Simulation summary

Task: estimate the r2SCAN result for CeCoGa (space group C2/m).
Answer: unscreened plasma frequency 1.81 eV, vF,rms 1.90 ×10⁵ m/s, bulk resistivity × electron mean free path 30.3 ×10⁻¹⁶ Ω m², lowest Drude plasma frequency 1.72 eV, largest principal value of ωp 1.94 eV and ρλ along the most favorable axis 27.6 ×10⁻¹⁶ Ω m²

Task: estimate the r2SCAN result for Cu3Pt2Fe (space group Fddd).
Answer: net magnetic moment μ 0.58 μ_B/atom

Task: estimate the r2SCAN result for monoclinic Ni3Ta.
Answer: elastic constant C46 -13.8 GPa

Q: What does r2SCAN give for OsTmB4 (space group Pbam)?
A: The Tm 5d contribution to N(EF) in states per eV per Tm atom is 0.13, the Os 5d contribution to N(EF) in states per eV per Os atom is 0.35 and the B 2p contribution to N(EF) in states per eV per B atom is 0.072.